First-principles data

Within HSE06 hybrid DFT, CsAu(OH)2 in C2 is found to have a computed electronic band gap of 4.4 eV. rhombohedral GaPt2RhTe2 in R3m was studied in r2SCAN+D4, where its computed electronic band gap equals 0.0 eV.